DFT results

formula & symmetry & system & theory & remark & electron effective mass [m_e] \\
\hline
tetragonal platinum tetrafluoride & I41md & +0.75% uniaxial strain along [110] & BEEF-vdW & doubtful: the cell may not be fully relaxed & 4.23 \\
BaGe7P12 & R-3 & - & GGA-PBEsol & - & 0.62 \\
AgAlO2 & P63/mmc & +3.6% shear strain between [11-20] and [1-100] & rMGGAC & - & 0.53 \\
rhombohedral calcium tin oxide & R-3 & +1.5% shear strain between [0001] and [1-100] & HSE & - & 0.38 \\
trigonal Ga2SiGeO6 & P31m & at 12 GPa & LDA & - & 0.37 \\
trigonal Ba3Y2MoO9 & P-3m1 & - & r2SCAN-L & doubtful & 1.04 \\
In3Ga4AlP8 & Pm & +4.5% shear strain between [100] and [010] & GGA-PBEsol & - & 0.12 \\
cubic Rb2KYF6 & Fm-3m & - & r²SCAN & - & 0.54 \\
trigonal LaAlWO6 & P312 & - & GAM & - & 1.50 \\
fergusonite lutetium niobate & C2/c & -1% uniaxial strain along [010] & r²SCAN & - & 1.81 \\
monoclinic YSc2Al2N5 & C2/m & - & GGA-PBEsol & doubtful & 0.36 \\
orthorhombic C6H2Br2N2O & P212121 & at 4 GPa & rev-vdW-DF2 & - & 3.42 \\